* tetragonal Zr8GaCo3 (P422, no. 89): LDA (remark: doubtful: it includes the strain energy of another functional's geometry) enthalpy of mixing ΔH_mix from the I4/mcm end members Zr2Co and Zr2Ga 28.69 meV atom⁻¹